Calculated properties

- V7Ge (space group Pm-3, no. 200): r²SCAN interband ε2 (3 eV) 23, interband ε2 (5 eV) 11
- Ba2Pd3In (space group R-3m, no. 166): r²SCAN interband ε2 (0.5 eV) 42, interband ε2 (0.75 eV) 43, interband ε2 (1 eV) 42, interband ε2 (1.25 eV) 22, interband ε2 (1.5 eV) 15, interband ε2 (2 eV) 13